Computed values

When the band of the Hf-O stretch of OH bonded to Hf (mixed with the bend of OH bonded to Hf; the 2nd highest in wavenumber of 3 such; one mode per cell) at the reacting site before the step Hf-O-H* + ZnEt2 → Hf-O-ZnEt* + C2H6 (earlier: HfCl4 binds at O-H and loses Cl as HCl, then H2O replaces the grafted group's Cl with OH, releasing HCl (three times)) on α-cristobalite SiO₂(101) with a single-silanol density of 4.9 nm⁻² (A_cell = 1.6 nm²) is calculated with rev-vdW-DF2 (remark: such values missed their lab check in r2SCAN+rVV10; less sure, as it couples to atoms that were held), the wave number (harmonic) is 609 cm^-1.